Computed values

We ran r2SCAN on Ti2HfN3 (Immm, no. 71) and found that its shear modulus is 179 GPa and its Young's modulus is 442 GPa.

When AlIn2As3 (I-4m2, no. 119) is calculated with HSEsol, the theoretical band gap is 1.1 eV.

We ran r2SCAN on TiTa4Fe6Sb5 (P1) and found that its theoretical band gap is 0.1 eV.

When GeSiO4 (I-4) is calculated with HSE06, the atomic volume is 16 Å^3/atom.

When Cu3TaPo4 (Pc, no. 7) is calculated with r2SCAN, the D_calc is 9.17 g/cc, the formation energy ΔE_cp relative to the most competing phases is 273 meV/atom, the cohesive energy per atom is 3.34 eV atom⁻¹ and the electronic DOS g(E_F) is 0.48 per eV per atom.

When IrSiTe (Pbca, no. 61) is calculated with HSEsol, the atomic volume is 18 Å^3/atom.

We ran r2SCAN on Sn4GaTlRb2 (Cc, no. 9) and found that its atomic volume is 33 Å^3/atom.

When MoTe (P63/m, no. 176) is calculated with r2SCAN+rVV10, the D_calc is 6.83 g/cc, the formation energy ΔE_cp relative to the most competing phases is 14 meV/atom, the cohesive energy per atom is 4.49 eV atom⁻¹ and the electronic DOS g(E_F) is 0.43 per eV per atom.

We ran r2SCAN+rVV10 on a (0001)-oriented surface of Bi3Pb4 (P63/m, no. 176) and found that its surface energy σ is 0.4 J/m2.

We ran r2SCAN+U, harmonic on WMg3O6 (R3, no. 146) and found that its lowest q = 0 optical phonon wavenumber at the r2SCAN+U level (negative for an unstable mode) is 194 cm⁻¹, its highest zone-centre mode frequency from r²SCAN+U, neglecting LO–TO splitting is 821 cm⁻¹, its wavenumber of the softest cell-doubling mode from r²SCAN+U (negative when imaginary) is 102 cm⁻¹, its frequency of the most unstable phonon mode from r²SCAN+U (negative, or 0 if all modes are stable) is 0 cm⁻¹, its maximum phonon frequency ω_max calculated with r²SCAN+U is 834 cm⁻¹ and its average phonon frequency (r2SCAN+U) is 398 cm⁻¹.

We ran r2SCAN on Hg2ScCa (Fm-3m, no. 225) and found that its atomic volume is 24 Å^3/atom.

When Zn7O6S (P63) is calculated with r2SCAN, the D_calc is 5.48 g/cc, the formation energy ΔE_cp relative to the most competing phases is 34 meV/atom and the cohesive energy per atom is 3.67 eV atom⁻¹.